Computed values

RbSc2HfTi2N6 (P-3m1)
functional: DFT (r2SCAN)
net magnetization: 0.00 μ_B/atom

Al32 Ni1 Sb32 (P-43m)
functional: DFT (r2SCAN)
net magnetization: 0.00 μ_B/atom